DFT results

crystal, case, theory, remark, "energy of formation from Ru(s), CH₄(g), H₂O(g) and H₂(g) [eV]"
RuO(dmpd) adsorbed on Ru(10-11), "dmpd: 2,4-dimethylpentadienyl", r2SCAN+rVV10//rev-vdW-DF2, the same calculation in rev-vdW-DF2 missed its lab check, 4.79